Relaxed structures from a DFT study of the etch step (*N)2Si(OH)2 + H3PO4(g) → (*N)Si(OH)2(OPO(OH)2)···*NH (H3PO4 adding across the Si-N back bond; once the site has reacted with 1 H2O; the site also has a dative bond to *NH2) on β-Si3N4(0001) with 6.0 NH2 and 6.0 NH per nm²

They can include metastable forms and reference structures, such as a clean host or a free molecule. Learned potentials proposed many of the starting structures, and made any amorphous part.

A slab (H49N68O6PSi45), relaxed in r2SCAN+rVV10 with the first 60 atoms held:
169
Lattice="13.1581 0 0 -6.5791 11.3953 0 0 0 27.5" pbc="T T F"
H 10.907 0.976 6
H 6.859 1.361 6
H 1.971 1.461 6
H 4.328 4.775 6
H 0.28 5.159 6
H 8.55 5.26 6
H -2.251 8.573 6
H 6.859 8.958 6
H 1.971 9.058 6
H 4.546 1.866 6.36
H -0.657 2.727 6.36
H 9.269 3.005 6.359
H -2.033 5.664 6.36
H 5.922 6.525 6.36
H 2.689 6.803 6.359
H 4.546 9.463 6.36
H -0.657 10.323 6.36
H -3.89 10.602 6.359
N 8.772 0 7.197
Si 10.487 0.212 7.197
Si 7.731 1.379 7.197
Si 1.52 2.207 7.197
N -0.203 2.392 7.197
N 4.609 2.426 7.197
N 8.752 2.779 7.197
N 2.193 3.798 7.197
Si 3.908 4.011 7.197
Si 1.152 5.177 7.197
Si 8.099 6.006 7.197
N -1.97 6.225 7.197
N 6.376 6.191 7.197
N 2.173 6.577 7.197
N -4.386 7.597 7.197
Si -2.672 7.809 7.197
Si 7.731 8.975 7.197
Si 1.52 9.804 7.197
N -0.203 9.989 7.197
N 4.609 10.023 7.197
N -4.406 10.375 7.197
N 4.386 0 8.649
N 10.985 1.02 8.649
N 1.97 1.372 8.649
N 6.783 1.406 8.649
Si 5.059 1.591 8.649
Si -1.152 2.42 8.649
Si 9.251 3.586 8.649
N -2.193 3.799 8.649
N 4.406 4.818 8.649
N 0.203 5.205 8.649
N 8.549 5.171 8.649
Si -1.52 5.389 8.649
Si 5.427 6.218 8.649
Si 2.672 7.384 8.649
N 4.386 7.597 8.649
N -2.173 8.617 8.649
N 1.97 8.969 8.649
N 6.782 9.003 8.649
Si 5.059 9.188 8.649
Si -1.152 10.017 8.649
Si -3.908 11.183 8.649
N 8.793 0.006 10.149
Si 10.518 0.21 10.125
Si 7.742 1.386 10.101
Si 1.504 2.206 10.095
N -0.222 2.403 10.125
N 4.632 2.419 10.089
N 8.757 2.789 10.091
Si 3.912 3.998 10.113
Si 1.156 5.184 10.112
Si 8.068 5.997 10.104
N -1.959 6.228 10.076
N 6.343 6.163 10.106
N 2.176 6.586 10.086
N 8.764 7.584 10.128
Si -2.676 7.802 10.094
Si 7.736 8.975 10.099
Si 1.521 9.805 10.106
N -0.206 9.987 10.089
N 4.629 10.015 10.098
N -4.388 10.361 10.082
N 2.189 3.791 10.153
N 2.007 1.322 11.464
Si 5.086 1.59 11.546
Si 9.228 3.611 11.545
Si -1.515 5.405 11.527
Si 2.684 7.391 11.541
N -2.181 8.611 11.545
Si 5.083 9.168 11.549
Si -3.869 11.159 11.525
N 11.046 1.002 11.614
N 6.806 1.421 11.558
Si -1.172 2.457 11.579
N 10.938 3.825 11.589
N 4.348 4.784 11.594
N 0.207 5.209 11.567
N 8.504 5.171 11.559
Si 5.39 6.17 11.573
N 4.397 7.587 11.625
N 1.961 8.963 11.555
N 6.803 9.024 11.556
Si -1.142 9.994 11.552
N -2.162 11.384 11.648
H 2.473 1.972 12.092
N 4.496 2.447 12.89
N 8.765 2.714 12.927
N 6.405 6.204 12.946
N -2.089 6.253 12.88
N 2.238 6.477 12.897
N -0.144 9.995 12.936
N 4.56 10.013 12.932
N -4.375 10.319 12.943
Si 7.73 1.354 13.022
Si 8.098 6.006 13.025
Si -2.705 7.83 13.002
Si 7.715 8.956 13.025
Si 1.55 9.784 13.028
Si 10.481 0.179 13.055
Si 3.792 3.997 13.077
Si 1.126 5.201 13.063
N -0.409 2.73 13.208
N 8.755 7.598 13.18
N 2.194 11.385 13.185
N 2.06 3.753 13.374
H -0.648 3.696 13.471
H 4.186 1.829 13.635
H -2.431 5.624 13.603
H 2.961 6.478 13.614
H 6.046 6.852 13.645
H 4.178 9.372 13.626
H -3.601 10.217 13.603
H -0.492 10.667 13.619
H 1.263 0.103 13.726
H 9.437 2.821 13.678
H -1.081 2.203 13.806
O 0.705 0.787 14.168
Si 1.252 2.367 14.191
H -0.564 6.214 14.281
N 6.715 1.31 14.414
N 8.657 5.173 14.433
N 0.052 5.42 14.368
N -2.238 8.712 14.412
N 2.103 8.945 14.425
N 6.726 8.912 14.432
N 10.997 0.949 14.515
N 4.309 4.879 14.456
H -1.254 8.911 14.526
H 6.053 2.057 14.567
H 8.241 4.276 14.636
H 5.291 5.076 14.576
H 1.766 8.009 14.6
H 6.105 9.692 14.591
H 11.913 0.691 14.872
O 2.791 1.83 14.913
H 2.638 0.943 15.255
H 7.145 1.012 15.278
H 10.323 1.038 15.259
H 3.843 4.683 15.332
H 0.355 5.306 15.332
H 8.688 5.742 15.268
H -2.638 8.37 15.275
H 7.23 8.682 15.278
H 2.135 9.485 15.277
O 0.562 2.912 15.644
H 2.912 2.743 16.201
O 2.664 3.409 16.914
P 1.098 3.56 16.958
O 0.661 4.938 17.217
O 0.576 2.544 18.074
H 0.247 3.036 18.833

A slab (H49N68O6PSi45), relaxed in r2SCAN+rVV10 with the first 60 atoms held:
169
Lattice="13.1581 0 0 -6.5791 11.3953 0 0 0 27.5" pbc="T T F"
H 10.907 0.976 6
H 6.859 1.361 6
H 1.971 1.461 6
H 4.328 4.775 6
H 0.28 5.159 6
H 8.55 5.26 6
H -2.251 8.573 6
H 6.859 8.958 6
H 1.971 9.058 6
H 4.546 1.866 6.36
H -0.657 2.727 6.36
H 9.269 3.005 6.359
H -2.033 5.664 6.36
H 5.922 6.525 6.36
H 2.689 6.803 6.359
H 4.546 9.463 6.36
H -0.657 10.323 6.36
H -3.89 10.602 6.359
N 8.772 0 7.197
Si 10.487 0.212 7.197
Si 7.731 1.379 7.197
Si 1.52 2.207 7.197
N -0.203 2.392 7.197
N 4.609 2.426 7.197
N 8.752 2.779 7.197
N 2.193 3.798 7.197
Si 3.908 4.011 7.197
Si 1.152 5.177 7.197
Si 8.099 6.006 7.197
N -1.97 6.225 7.197
N 6.376 6.191 7.197
N 2.173 6.577 7.197
N -4.386 7.597 7.197
Si -2.672 7.809 7.197
Si 7.731 8.975 7.197
Si 1.52 9.804 7.197
N -0.203 9.989 7.197
N 4.609 10.023 7.197
N -4.406 10.375 7.197
N 4.386 0 8.649
N 10.985 1.02 8.649
N 1.97 1.372 8.649
N 6.783 1.406 8.649
Si 5.059 1.591 8.649
Si -1.152 2.42 8.649
Si 9.251 3.586 8.649
N -2.193 3.799 8.649
N 4.406 4.818 8.649
N 0.203 5.205 8.649
N 8.549 5.171 8.649
Si -1.52 5.389 8.649
Si 5.427 6.218 8.649
Si 2.672 7.384 8.649
N 4.386 7.597 8.649
N -2.173 8.617 8.649
N 1.97 8.969 8.649
N 6.782 9.003 8.649
Si 5.059 9.188 8.649
Si -1.152 10.017 8.649
Si -3.908 11.183 8.649
N 8.795 0.004 10.147
Si 10.52 0.21 10.125
Si 7.743 1.384 10.1
Si 1.504 2.206 10.096
N -0.222 2.401 10.127
N 4.633 2.419 10.089
N 8.758 2.788 10.091
N 2.19 3.79 10.148
Si 3.912 3.999 10.113
Si 1.157 5.182 10.108
Si 8.068 5.997 10.104
N -1.96 6.228 10.077
N 6.343 6.163 10.106
N 2.175 6.586 10.085
N 8.763 7.585 10.128
Si -2.677 7.803 10.094
Si 7.736 8.975 10.099
Si 1.521 9.805 10.106
N -0.206 9.988 10.09
N 4.63 10.015 10.098
N -4.388 10.363 10.083
N 2.009 1.325 11.468
Si 5.09 1.594 11.548
Si 9.227 3.609 11.546
Si -1.515 5.404 11.527
Si 2.683 7.388 11.54
N -2.183 8.612 11.546
Si -3.869 11.16 11.527
N 11.046 1.003 11.614
N 6.808 1.416 11.556
Si -1.172 2.458 11.583
N 10.937 3.825 11.592
N 4.343 4.788 11.591
N 0.205 5.201 11.559
N 8.506 5.171 11.559
Si 5.388 6.167 11.574
N 4.396 7.586 11.628
N 1.96 8.961 11.554
N 6.802 9.021 11.555
Si 5.083 9.167 11.55
Si -1.143 9.996 11.554
N -2.162 11.388 11.653
H 2.484 1.977 12.087
N 4.524 2.463 12.892
N 8.763 2.712 12.927
N 6.405 6.194 12.947
N -2.075 6.255 12.886
N 2.232 6.474 12.895
N -0.145 9.99 12.94
N 4.562 10.014 12.933
N -4.381 10.317 12.943
Si 7.729 1.352 13.022
Si 1.126 5.19 13.048
Si 8.098 6.002 13.025
Si -2.703 7.827 13.002
Si 7.714 8.949 13.023
Si 1.549 9.78 13.028
Si 10.479 0.178 13.052
Si 3.793 3.999 13.079
N -0.412 2.733 13.218
N 8.757 7.594 13.178
N 2.191 11.382 13.182
N 2.059 3.74 13.354
H -0.642 3.7 13.486
H 4.203 1.846 13.636
H -2.41 5.626 13.612
H 2.96 6.465 13.607
H 4.172 9.373 13.623
H -3.603 10.207 13.599
H -0.49 10.666 13.62
H 1.208 0.088 13.719
H 9.436 2.818 13.678
H 6.039 6.827 13.655
H -1.085 2.209 13.812
O 0.659 0.776 14.163
Si 1.26 2.348 14.174
H -0.523 6.215 14.316
N 6.718 1.304 14.416
N 8.66 5.171 14.435
N 0.065 5.397 14.375
N -2.249 8.717 14.413
N 2.113 8.942 14.421
N 6.726 8.905 14.43
N 10.98 0.954 14.516
N 4.272 4.875 14.469
H -1.267 8.916 14.54
H 6.058 2.052 14.574
H 8.241 4.275 14.638
H 1.81 7.994 14.589
H 6.1 9.681 14.587
H 5.238 5.077 14.663
O 2.801 1.738 14.824
H 11.897 0.695 14.872
H 2.654 0.808 15.023
H 7.148 0.998 15.276
H 10.296 1.019 15.254
H 3.685 4.845 15.294
H 0.546 5.353 15.273
H 8.685 5.743 15.268
H -2.666 8.383 15.271
H 7.226 8.671 15.277
H 2.138 9.475 15.279
O 0.645 2.899 15.666
H 2.907 2.215 16.411
O 1.782 4.963 16.657
P 1.385 3.565 16.878
O 2.556 2.584 17.269
O 0.378 3.463 18.097
H 0.227 2.554 18.375

A slab (H49N68O6PSi45), relaxed in r2SCAN+rVV10 with the first 60 atoms held:
169
Lattice="13.1581 0 0 -6.5791 11.3953 0 0 0 27.5" pbc="T T F"
H 10.907 0.976 6
H 6.859 1.361 6
H 1.971 1.461 6
H 4.328 4.775 6
H 0.28 5.159 6
H 8.55 5.26 6
H -2.251 8.573 6
H 6.859 8.958 6
H 1.971 9.058 6
H 4.546 1.866 6.36
H -0.657 2.727 6.36
H 9.268 3.005 6.359
H -2.033 5.664 6.36
H 5.922 6.525 6.36
H 2.69 6.803 6.359
H 4.546 9.463 6.36
H -0.657 10.323 6.36
H -3.89 10.602 6.359
N 8.772 0 7.197
Si 10.487 0.212 7.197
Si 7.731 1.378 7.197
Si 1.52 2.207 7.197
N -0.203 2.392 7.197
N 4.609 2.426 7.197
N 8.752 2.779 7.197
N 2.193 3.798 7.197
Si 3.908 4.011 7.197
Si 1.152 5.177 7.197
Si 8.099 6.006 7.197
N -1.97 6.225 7.197
N 6.376 6.19 7.197
N 2.173 6.577 7.197
N -4.386 7.597 7.197
Si -2.672 7.809 7.197
Si 7.731 8.975 7.197
Si 1.52 9.804 7.197
N -0.203 9.989 7.197
N 4.609 10.023 7.197
N -4.406 10.375 7.197
N 4.386 0 8.649
N 10.985 1.02 8.649
N 1.97 1.372 8.649
N 6.782 1.406 8.649
Si 5.059 1.591 8.649
Si -1.152 2.42 8.649
Si 9.251 3.586 8.649
N -2.193 3.798 8.649
N 4.406 4.818 8.649
N 0.203 5.205 8.649
N 8.549 5.171 8.649
Si -1.52 5.39 8.649
Si 5.427 6.218 8.649
Si 2.672 7.384 8.649
N 4.386 7.597 8.649
N -2.173 8.617 8.649
N 1.97 8.969 8.649
N 6.782 9.003 8.649
Si 5.059 9.188 8.649
Si -1.152 10.017 8.649
Si -3.908 11.183 8.649
N 8.79 0.014 10.135
Si 10.513 0.212 10.119
Si 7.735 1.392 10.108
Si 1.504 2.204 10.095
N -0.22 2.413 10.116
N 4.632 2.421 10.095
N 8.761 2.791 10.093
Si 3.913 3.995 10.118
Si 1.155 5.183 10.117
Si 8.069 5.996 10.104
N -1.955 6.228 10.08
N 6.339 6.154 10.11
N 2.183 6.583 10.088
N 8.764 7.58 10.114
Si -2.676 7.803 10.097
Si 7.741 8.969 10.093
Si 1.52 9.816 10.098
N -0.205 9.986 10.091
N 4.628 10.018 10.097
N -4.383 10.354 10.078
N 2.19 3.791 10.163
N 1.974 1.302 11.458
Si 9.237 3.617 11.541
Si -1.508 5.42 11.538
Si 2.695 7.417 11.519
N -2.186 8.603 11.547
N 1.975 8.983 11.544
N 6.809 9.005 11.548
Si 5.1 9.174 11.543
Si -1.155 9.987 11.548
Si -3.866 11.151 11.524
N 11.05 1.001 11.603
N 6.804 1.429 11.571
Si 5.081 1.585 11.556
Si -1.171 2.457 11.566
N -2.208 3.836 11.59
N 4.351 4.774 11.616
N 0.218 5.222 11.584
N 8.506 5.173 11.559
Si 5.391 6.17 11.578
N 4.407 7.595 11.621
N -2.161 11.384 11.625
H 2.33 1.937 12.164
N 4.431 2.405 12.912
N 8.778 2.724 12.916
N -2.054 6.266 12.909
N 2.244 6.527 12.881
N -0.148 9.983 12.928
N 4.596 10.026 12.937
N -4.37 10.297 12.912
Si 10.477 0.179 13.041
Si 7.749 1.366 13.04
Si 8.104 6.006 13.025
N 6.398 6.205 12.968
Si -2.708 7.841 13.032
Si 7.733 8.965 13.017
Si 1.542 9.794 13.016
Si 3.785 3.975 13.089
Si 1.127 5.274 13.088
N 8.75 7.593 13.143
N 2.2 11.378 13.133
N -0.391 2.684 13.184
H 1.016 0.627 13.401
H -0.732 3.617 13.422
N 2.06 3.839 13.431
H -2.435 5.637 13.614
H 6.103 6.944 13.608
H 4.242 9.384 13.642
H 4.276 1.732 13.666
H 9.359 2.927 13.719
H 2.728 6.833 13.713
H -0.619 10.412 13.716
H -1.024 2.116 13.787
H -3.989 10.691 13.768
O 1.263 0.985 14.262
Si 1.28 2.612 14.432
H 5.361 5.139 14.354
N 8.673 5.189 14.439
H -0.546 6.285 14.357
N 6.754 8.899 14.439
N 2.06 8.963 14.446
N 10.995 0.923 14.513
N 6.958 1.505 14.539
N 4.483 4.659 14.549
N 0.238 5.663 14.494
N -2.188 8.499 14.527
H 6.14 9.678 14.621
H 6.371 2.314 14.683
H 8.218 4.337 14.733
H 1.548 8.133 14.721
H -1.189 8.572 14.658
H -2.62 9.331 14.908
H 11.832 0.61 14.987
H 6.487 0.728 14.98
H 3.867 5.292 15.046
H 10.294 1.213 15.179
H 0.014 4.942 15.167
H 8.816 5.804 15.23
H 2.162 9.578 15.243
O 4.098 0.505 15.271
H 7.288 8.672 15.268
O 2.556 2.529 15.645
O 0.168 3.103 15.586
H 4.757 3.503 15.688
P 3.741 1.66 16.125
O 4.877 2.724 16.354
H 0.582 3.096 16.453
O 3.41 1.136 17.593
H 3.459 1.844 18.243

A slab (H49N68O6PSi45), relaxed in r2SCAN+rVV10 with the first 60 atoms held:
169
Lattice="13.1581 0 0 -6.5791 11.3953 0 0 0 27.5" pbc="T T F"
H 10.907 0.976 6
H 6.859 1.361 6
H 1.971 1.461 6
H 4.328 4.775 6
H 0.28 5.159 6
H 8.55 5.26 6
H -2.251 8.573 6
H 6.859 8.958 6
H 1.971 9.058 6
H 4.546 1.866 6.36
H -0.657 2.727 6.36
H 9.269 3.005 6.359
H -2.033 5.664 6.36
H 5.922 6.525 6.36
H 2.689 6.803 6.359
H 4.546 9.463 6.36
H -0.657 10.323 6.36
H -3.89 10.602 6.359
N 8.772 0 7.197
Si 10.487 0.212 7.197
Si 7.731 1.379 7.197
Si 1.52 2.207 7.197
N -0.203 2.392 7.197
N 4.609 2.426 7.197
N 8.752 2.779 7.197
N 2.193 3.798 7.197
Si 3.908 4.011 7.197
Si 1.152 5.177 7.197
Si 8.099 6.006 7.197
N -1.97 6.225 7.197
N 6.376 6.191 7.197
N 2.173 6.577 7.197
N -4.386 7.597 7.197
Si -2.672 7.809 7.197
Si 7.731 8.975 7.197
Si 1.52 9.804 7.197
N -0.203 9.989 7.197
N 4.609 10.023 7.197
N -4.406 10.375 7.197
N 4.386 0 8.649
N 10.985 1.02 8.649
N 1.97 1.372 8.649
N 6.783 1.406 8.649
Si 5.059 1.591 8.649
Si -1.152 2.42 8.649
Si 9.251 3.586 8.649
N -2.193 3.799 8.649
N 4.406 4.818 8.649
N 0.203 5.205 8.649
N 8.549 5.171 8.649
Si -1.52 5.389 8.649
Si 5.427 6.218 8.649
Si 2.672 7.384 8.649
N 4.386 7.597 8.649
N -2.173 8.617 8.649
N 1.97 8.969 8.649
N 6.782 9.003 8.649
Si 5.059 9.188 8.649
Si -1.152 10.017 8.649
Si -3.908 11.183 8.649
N 8.768 0.004 10.119
Si 10.486 0.203 10.099
Si 7.739 1.395 10.101
Si 1.498 2.212 10.091
N -0.225 2.399 10.097
N 4.633 2.423 10.093
N 8.76 2.798 10.099
Si 3.914 3.999 10.108
Si 1.156 5.184 10.123
Si 8.084 6.002 10.101
N -1.937 6.213 10.104
N 6.358 6.185 10.093
N 2.179 6.587 10.093
N 8.774 7.589 10.129
Si -2.661 7.793 10.103
Si 7.743 8.981 10.101
Si 1.509 9.809 10.098
N -0.216 9.985 10.093
N 4.618 10.016 10.091
N -4.38 10.368 10.091
N 2.196 3.797 10.167
N 1.996 1.331 11.453
Si 5.08 1.59 11.549
Si 2.676 7.41 11.537
N 1.966 8.982 11.548
Si -3.883 11.181 11.541
N 10.968 1.004 11.554
N 6.797 1.425 11.555
Si -1.176 2.407 11.553
Si 9.247 3.608 11.562
N 4.393 4.814 11.572
N 0.243 5.179 11.602
N 8.531 5.181 11.559
Si -1.481 5.381 11.571
Si 5.414 6.223 11.551
N 4.394 7.615 11.636
N -2.178 8.612 11.552
N 6.806 9.042 11.559
Si 5.085 9.201 11.552
Si -1.15 9.999 11.557
N -2.191 3.804 11.661
N -2.17 11.391 11.662
H 2.172 1.961 12.229
N 4.547 2.465 12.921
N 8.746 2.727 12.944
N -2.043 6.262 12.924
N 6.438 6.271 12.914
N 2.193 6.514 12.895
N -0.152 9.985 12.941
N 4.587 10.07 12.937
Si 10.464 0.228 13.027
Si 7.716 1.359 13.021
N -0.209 2.388 12.967
Si 8.128 6.044 13.007
Si -2.683 7.841 13.019
Si 7.717 9.002 13.036
Si 1.541 9.796 13.018
N -4.419 10.395 12.983
H 0.26 1.5 13.1
Si 3.943 4.055 13.063
Si 1.146 5.182 13.118
N -4.387 7.639 13.175
N 2.181 11.389 13.16
N 2.254 3.886 13.541
H 4.194 1.809 13.614
H 9.487 2.715 13.641
H -2.438 5.636 13.625
H 6.104 6.948 13.599
H -3.634 10.268 13.629
H -0.498 10.656 13.625
H 2.683 6.817 13.726
H 4.275 9.435 13.666
H -0.785 2.576 13.779
H 1.968 0.568 14.035
N 6.72 1.277 14.424
H 5.656 4.894 14.408
N 8.663 5.208 14.42
H -0.537 6.135 14.393
N -2.249 8.742 14.422
N 2.073 8.954 14.438
N 10.848 1.068 14.492
N 4.657 4.742 14.508
N 0.236 5.498 14.527
N 6.729 8.916 14.452
O 2.404 1.248 14.585
H 6.059 2.012 14.626
H 8.353 4.257 14.552
H -1.277 8.949 14.592
H 1.543 8.139 14.723
H 6.155 9.721 14.665
H 4.261 5.631 14.793
Si 2.076 2.807 14.867
H 11.741 0.928 14.957
H 10.138 0.894 15.192
H -0.024 4.755 15.158
H 2.219 9.556 15.238
H 7.162 0.939 15.266
H 8.614 5.737 15.28
H -2.73 8.485 15.273
H 7.262 8.67 15.277
O 0.616 2.878 15.668
H 3.873 3.767 15.725
O 3.137 3.184 16.06
O -0.357 0.75 16.728
P 0.236 2.07 16.974
H 2.289 2.537 17.447
O -0.779 3.067 17.688
O 1.52 2.087 17.869
H 11.561 2.608 17.899

A slab (H49N68O6PSi45), relaxed in r2SCAN+rVV10 with the first 60 atoms held:
169
Lattice="13.1581 0 0 -6.5791 11.3953 0 0 0 27.5" pbc="T T F"
H 10.907 0.976 6
H 6.859 1.361 6
H 1.971 1.461 6
H 4.328 4.775 6
H 0.28 5.159 6
H 8.55 5.26 6
H -2.251 8.573 6
H 6.859 8.958 6
H 1.971 9.058 6
H 4.546 1.866 6.36
H -0.657 2.727 6.36
H 9.269 3.005 6.359
H -2.033 5.664 6.36
H 5.922 6.525 6.36
H 2.689 6.803 6.359
H 4.546 9.463 6.36
H -0.657 10.323 6.36
H -3.89 10.602 6.359
N 8.772 0 7.197
Si 10.487 0.212 7.197
Si 7.731 1.379 7.197
Si 1.52 2.207 7.197
N -0.203 2.392 7.197
N 4.609 2.426 7.197
N 8.752 2.779 7.197
N 2.193 3.798 7.197
Si 3.908 4.011 7.197
Si 1.152 5.177 7.197
Si 8.099 6.006 7.197
N -1.97 6.225 7.197
N 6.376 6.191 7.197
N 2.173 6.577 7.197
N -4.386 7.597 7.197
Si -2.672 7.809 7.197
Si 7.731 8.975 7.197
Si 1.52 9.804 7.197
N -0.203 9.989 7.197
N 4.609 10.023 7.197
N -4.406 10.375 7.197
N 4.386 0 8.649
N 10.985 1.02 8.649
N 1.97 1.372 8.649
N 6.783 1.406 8.649
Si 5.059 1.591 8.649
Si -1.152 2.42 8.649
Si 9.251 3.586 8.649
N -2.193 3.799 8.649
N 4.406 4.818 8.649
N 0.203 5.205 8.649
N 8.549 5.171 8.649
Si -1.52 5.389 8.649
Si 5.427 6.218 8.649
Si 2.672 7.384 8.649
N 4.386 7.597 8.649
N -2.173 8.617 8.649
N 1.97 8.969 8.649
N 6.782 9.003 8.649
Si 5.059 9.188 8.649
Si -1.152 10.017 8.649
Si -3.908 11.183 8.649
N 8.767 0.007 10.122
Si 10.487 0.204 10.1
Si 7.735 1.397 10.102
Si 1.502 2.212 10.094
N -0.223 2.402 10.097
N 4.633 2.424 10.093
N 8.76 2.796 10.097
Si 3.914 3.999 10.109
Si 1.157 5.186 10.12
Si 8.084 6 10.102
N -1.94 6.21 10.101
N 6.357 6.18 10.094
N 2.18 6.591 10.094
N 8.776 7.585 10.13
Si -2.66 7.792 10.103
Si 7.745 8.979 10.099
Si 1.507 9.813 10.096
N -0.217 9.987 10.094
N 4.619 10.016 10.092
N -4.382 10.366 10.088
N 2.196 3.8 10.169
N 1.995 1.329 11.45
Si 5.069 1.583 11.549
Si 2.677 7.421 11.533
N 1.969 8.992 11.546
Si 5.09 9.197 11.549
Si -3.897 11.173 11.55
N 10.973 1.004 11.557
N 6.791 1.43 11.558
Si -1.169 2.407 11.554
Si 9.25 3.603 11.558
N 4.392 4.813 11.577
N 0.243 5.193 11.598
N 8.528 5.171 11.557
Si -1.485 5.38 11.566
Si 5.415 6.222 11.552
N 4.394 7.612 11.636
N -2.171 8.602 11.554
N 6.805 9.018 11.554
Si -1.155 9.997 11.559
N -2.189 3.801 11.656
N -2.177 11.386 11.664
H 2.137 1.917 12.262
N 4.517 2.454 12.922
N 8.754 2.721 12.941
N -2.05 6.254 12.918
N 6.435 6.257 12.918
N 2.18 6.55 12.899
N -0.151 9.986 12.941
N 4.588 10.063 12.934
N -4.42 10.343 12.948
Si 10.469 0.221 13.025
Si 7.717 1.359 13.02
N -0.204 2.417 12.97
Si 8.126 6.024 13.011
Si -2.689 7.837 13.02
Si 7.722 8.979 13.03
Si 1.542 9.8 13.018
H 0.346 1.574 13.095
Si 3.947 4.055 13.066
Si 1.139 5.218 13.108
N -4.389 7.611 13.186
N 2.185 11.393 13.169
H 4.144 1.791 13.597
H 9.493 2.716 13.639
N 2.258 3.943 13.561
H -2.445 5.627 13.617
H 6.11 6.942 13.601
H -0.504 10.646 13.633
H 2.702 6.823 13.721
H 4.276 9.428 13.663
H -3.717 10.374 13.681
H -0.807 2.537 13.775
H -0.516 6.212 14.339
N 6.715 1.29 14.422
H 5.681 4.842 14.413
N 8.66 5.181 14.425
N -2.23 8.706 14.436
N 6.73 8.898 14.449
N 2.074 8.966 14.445
N 10.896 1.045 14.492
O 2.278 1.371 14.514
N 4.679 4.716 14.518
N 0.221 5.541 14.523
H 6.044 2.024 14.592
H 8.348 4.23 14.557
H -1.252 8.901 14.59
H 1.554 8.144 14.726
H 6.169 9.712 14.661
H 4.314 5.625 14.785
H 1.705 0.704 14.918
H 11.804 0.849 14.902
Si 2.041 2.934 14.913
H -0.175 4.768 15.037
H 10.205 0.907 15.218
H 2.196 9.578 15.241
H 7.171 1.003 15.276
H 8.6 5.714 15.281
H -2.687 8.409 15.287
H 7.266 8.651 15.272
O 0.576 2.971 15.732
H 3.86 3.815 15.777
O 3.076 3.308 16.133
O 0.174 0.557 16.399
P 0.292 1.935 16.893
O -1.053 2.408 17.572
H 2.203 2.636 17.56
O 1.404 2.227 17.969
H -0.957 3.227 18.069
